First-principles data

1. C4H10F4SiS2 in P21/c, on the lattice of C4H10F4GeS2: HSE06+D3 m_e* 1.41 m0
2. fergusonite LaNbO4 in C2/c: HISS m_e* 1.04 m0
3. Sr3Al3Ge2TaO14 in P321, cell parameters taken from Sr3Ga3Ge2TaO14: r2SCAN-L m_e* 0.47 m0
4. Zn4TaNbO9 in P3c1: DFT (PBEsol) m_e* 0.57 m0